First-principles data

According to r2SCAN+D3(BJ)-ATM, Ti2GaN (space group No. 194) has a volume of 12.8 Å³/atom.